[r²SCAN, from the Fermi surface] cubic perovskite WLiO3 [Pm-3m, cubic]: average plasma frequency = 5.43 eV
[r²SCAN, from the Fermi surface] NiBaS2 [P4/nmm, tetragonal]: average plasma frequency = 1.47 eV